Computed values

## pair of bare Cu(111) and, as its reference, amorphous SiO₂ with 4.1 OH/nm², initial uptake of dichlorobis(cyclopentadienyl)hafnium after the inhibitor acetic acid (100 Pa; a layer with a one-molecule gap in each cell wherever it stays), 10 Pa precursor partial pressure
transition-state theory on rev-vdW-DF2//r2SCAN+rVV10 (no better than guessing on published processes) results
remark: this method missed its lab check on sticking probabilities; first steps on ideal surfaces, not a film's selectivity; one patch of a glass that a learned potential made; the reference surface relaxed to a lower form; the slab has a lower form; this approach missed its lab check on selectivity; uptake on Cu(111) may be too low; uptake on SiO2 may be too high
base-10 logarithm of the uptake rate on Cu(111) relative to SiO₂ at 150 °C: -6.8